DFT results

Task: estimate the HSE12 result for the (101) W₄VNb₅ surface (space group P4/mmm, no. 123) (9.4-Å-thick slab).
Answer: calculated band gap 0.0 eV

Q: What does AM05 give for GaIn₅As₂Sb₄ (space group Cm, no. 8)?
A: The calculated band gap is 0.0 eV.

Q: What does r²SCAN give for the (001) CrB-type yttrium monosilicide surface (space group Cmcm, no. 63) (22.8-Å-thick slab)?
A: The calculated band gap is 0.0 eV.
When bulk YSi (Cmcm) is measured, the band gap is 0 eV (metallic, no gap).

Task: estimate the HSE12s result for CsPbIBr2 (space group Pmn21).
Answer: calculated band gap 3.5 eV

Q: What does HSE06+D3(BJ) give for a two-dimensional (2D) nanosheet of La₂SeSTe₄ (space group Amm2, no. 38) (1 layer thick)?
A: The calculated band gap is 0.0 eV.

Task: estimate the HSE06 result for the (11-20) surface of Hg3ZnSe2Te2 (space group R3m) (8.8 Å film).
Answer: calculated band gap 1.5 eV

Task: estimate the HSE06 result for the (0001) bismuth fluoride surface (space group P3̄c1, no. 165) (3.6-Å-thick slab).
Answer: calculated band gap 5.0 eV

Q: What does rev-vdW-DF2 give for Sn₂GeSe₆ (space group C2/m, no. 12)?
A: The calculated band gap is 0.0 eV.

Q: What does PBEsol give for the (110) WTiB₂ surface (space group Amm2, no. 38) (6.6-Å-thick slab)?
A: The calculated band gap is 0.0 eV.

Q: What does HSE06 give for Al₁₀Ga₂AsP₇Sb₄ (space group Cm, no. 8)?
A: The calculated band gap is 0.2 eV.

Task: estimate the HSEsol result for the (100) AlPt₈ surface (space group I4/mmm, no. 139) (8.3-Å-thick slab).
Answer: calculated band gap 0.0 eV

Q: What does DD-r2SCANH give for Sn₄Ti₂SrBaO₁₂ (space group I4mm, no. 107)?
A: The calculated band gap is 2.7 eV.

Task: estimate the PBEsol result for the (010) surface of KAuSe (space group Cmcm) (16.3 Å film).
Answer: calculated band gap 1.8 eV

Q: What does HISS+SOC give for the (100) PtRb₂Te₂ surface (space group Immm, no. 71) (4.0-Å-thick slab)?
A: The calculated band gap is 0.8 eV.

Task: estimate the PBEsol result for a film, in (100) orientation, of PdMgSr (≈8 Å thick, Pd → Si substitution at the outermost Pd sites).
Answer: calculated band gap 0.0 eV

Task: estimate the HSE06 result for the (110) Au₄ZrSc₅ surface (space group P4/mmm, no. 123) (9.4-Å-thick slab).
Answer: calculated band gap 0.0 eV

Task: estimate the HISS result for the (110) AlCuCoRu surface (space group F4̄3m, no. 216) (4.1-Å-thick slab).
Answer: calculated band gap 0.0 eV

Q: What does OFR2 give for the (101) surface of LaNi4Si2 (space group I4/mcm) (7.7 Å film)?
A: The calculated band gap is 0.0 eV.

Task: estimate the HSE06 result for NbVRh2In (space group I4mm).
Answer: calculated band gap 0.0 eV

Q: What does PBEsol give for the (001) Ga₅CrTi₆ surface (space group Immm, no. 71) (18.0-Å-thick slab)?
A: The calculated band gap is 0.0 eV.

Task: estimate the TM result for Hg5Se2Te3 (space group I-4m2).
Answer: calculated band gap 0.0 eV

Q: What does r2SCAN+SOC give for the (110) MoWNbTa surface (space group P4mm, no. 99) (11.3-Å-thick slab)?
A: The calculated band gap is 0.0 eV.

Q: What does HISS+SOC give for the (100) In₅AsSb₄ surface (space group I4̄, no. 82) (5.1-Å-thick slab)?
A: The calculated band gap is 0.6 eV.

Q: What does r²SCAN give for Si₄CGe₃ (space group Pmm2, no. 25)?
A: The calculated band gap is 0.0 eV.